We ran r2SCAN meta-GGA on Sr2GeN2 (space group Cmce) (r2SCAN-relaxed structure, a < b < c) (remark: its Fermi surface is small, so slight doping could change this greatly) and found that its resistivity–mean free path product for transport along a, constant-λ approximation is 166 ×10⁻¹⁶ Ω m², its (ρ₀λ)_b, constant mean free path is 1560 ×10⁻¹⁶ Ω m², its c-axis ρ₀λ figure of merit in the constant-mean-free-path approximation is 403 ×10⁻¹⁶ Ω m² and its resistivity times electron mean free path (same λ for all states, from the directional mean of the conductivity) is 328 ×10⁻¹⁶ Ω m².

We ran r2SCAN meta-GGA on TiPt8 (space group I4/mmm) (remark: not checked against measurements) and found that its resistivity–mean free path product for transport along a, constant-λ approximation is 7.87 ×10⁻¹⁶ Ω m², its c-axis ρ₀λ figure of merit in the constant-mean-free-path approximation is 7.00 ×10⁻¹⁶ Ω m² and its ρλ averaged over directions at constant λ is 7.56 ×10⁻¹⁶ Ω m².